Simulation summary

Calculations on Na3Cu3SeS2 (space group Cmcm) with r2SCAN+rVV10 with independent particles and HSE06's gap yield a spread in the absorption edge across light polarizations of 1.59 eV, an independent-particle electronic dielectric constant of 5.56 and a maximum theoretical power conversion efficiency (PCE) of a solar absorber layer 500 nm thick of 18.7 %.
With r²SCAN, we obtain for CdMn4S5 (space group I4/m) a bulk elastic modulus of 84 GPa.
With r²SCAN, we obtain for YTh3In2 (space group Fmm2) a shear elastic modulus of 23 GPa and a modulus of elasticity of 62 GPa.
Calculations on ScTaCN (space group P4/mmm) with r²SCAN yield a ΔH_f of -1.39 eV per atom.
With r²SCAN, we obtain for aluminum oxide hydroxide (space group Pmn2_1) a hydrostatic piezoelectric coefficient d_h of 7.0 pC/N, a minimum principal piezoelectric strain coefficient for a field along the polar axis of -2.1 pC/N, a largest shear component of the piezoelectric tensor d_ij of 6.6 pC/N and a maximum thickness-shear mode (TSM) coupling k² of 7.4 %.
Calculations on Na2Ba3Zr(PO4)4 (space group P-3) with HSE yield a calculated electronic band gap of 4.06 eV.
Calculations on Ti4MoAl (space group Cmmm) with r²SCAN yield a decomposition energy ΔE_d (compound minus competing phases) of 31 meV per atom and an electronic density of states at the Fermi level N(E_F) of 0.81 per eV per atom.
With r²SCAN, we obtain for KNbMo2Si6N12 (space group P-62m) a shear elastic modulus of 60 GPa and a modulus of elasticity of 154 GPa.
With HSE, we obtain for Zn3GaO3N (space group P3m1) a mean atomic volume of 11.8 Å3/atom.
Calculations on Cs2Au5In8 (space group P-3m1) (spin-orbit: if heavy) with the Boltzmann equation for a metal (r2SCAN, scaled by Ziman's formula, with PBEsol's spin-orbit correction) yield a Ziman resistivity ρ_e-ph at T = 77 K (r²SCAN plus SOC correction, if any) of 8.31 μΩ-cm.
Calculations on NaCaN4 (space group I4_1/amd) with GGA-PBEsol yield a bulk elastic modulus of 60 GPa.
Calculations on boron(III) fluoride (space group Pm-3m) with r²SCAN yield a net spin moment of 0.00 μB per atom.
With r²SCAN, we obtain for Ni3Sc12N12H2 (space group Immm) a ΔH_f of -1.76 eV per atom.
With r²SCAN, we obtain for Mn2Si3 (space group P-4c2) a net spin moment of 0.40 μB per atom.
With HSE, we obtain for SrTiN2 (space group P4/nmm) a mean atomic volume of 14.4 Å3/atom.
Calculations on MgSb2 (space group I4122) with r2SCAN+rVV10 yield a mean atomic volume of 30.7 Å3/atom.